Computed values

With r2SCAN+rVV10, we obtain for Ti4GaAlN2 (P-6m2) a density of states within about 0.4 eV of the Fermi level of 0.419 states/eV per atom. With DFT-HSE06, we obtain for the (10$\bar{1}$1) facet of HgAs$_{2}$ (P$\bar{3}$m1) (8.4 Å thick film) a theoretical band gap of 0.00 eV. Calculations on a 2D sheet of TiHf$_{3}$Se$_{8}$ (P2/m) (2 layers thick) with HSE06+D3 yield an electron affinity of 5.09 eV. With DFT-PBEsol, we obtain for the (11$\bar{2}$0) facet of ZnAgAu$_{2}$ (R$\bar{3}$m) (5.8 Å thick film) a theoretical band gap of 0.00 eV. Calculations on TaInO$_{4}$ (Cmmm) with DFT-PBEsol yield a formation energy of -2.37 eV per atom. With DFT-PBEsol, we obtain for the (11$\bar{2}$0) facet of Sc$_{4}$MgC$_{2}$S (P$\bar{6}$m2) (6.7 Å thick film) a work function of 2.96 eV. Calculations on a $\mathrm{Zn_{Zr}}^{×}$ center in Zn$_{4}$ZrHf (F$\bar{4}$3m) (cell size N$_{atoms}$ = 24) with LAK yield a density of states within about 0.4 eV of the Fermi level of 0.681 states/eV per atom. Calculations on the (110) surface of Cu2SiO3 (Cmc21) (4.7 Å film) with sX-LDA yield a theoretical smallest direct gap of 3.185 eV. With DFT-HSE06, we obtain for a $\mathrm{Ga_{Pb}}$ center in HgPbSSe (P3m1) (1-in-9 replacement) a theoretical widest gap near the Fermi level of 1.313 eV and a theoretical gap between filled and empty levels of 0.000 eV. Calculations on the (100) facet of PdErAsP (P4/nmm) (5.8 Å thick film) with DFT-PBEsol yield a surface energy of 1.25 J/m². With MACE-MPA-0 (machine-learned potential), we obtain for K2Ir2TeSe3 (Cm) a volume of 24.7 Å³ per atom. Calculations on a 2D sheet of 1T-CoSe$_{2}$ (1-layer slab) with rVV10 yield a work function of 5.53 eV.